Simulation summary

When hematite (Fe₂O₃) is calculated with r2SCAN+U, the lowest optical vibration at Γ in either order is 174 cm⁻¹ and the spin-phonon shift at Γ is 38 cm⁻¹.